Simulation summary

GeRhSr2 in R3m
functional: r2SCAN
phonon-limited resistivity at 300 K along the best direction in r2SCAN: 26.12 μΩ cm
ratio of the highest to the lowest resistivity by direction in r2SCAN: 4.37
phonon-limited resistivity at 77 K by Ziman's formula in r2SCAN: 7.22 μΩ cm
rise of the phonon-limited resistivity with temperature at 300 K in r2SCAN: 0.346 % per K
Drude lifetime of the electrons at 300 K in r2SCAN: 8.3 fs
plasma energy in r2SCAN: 4.09 eV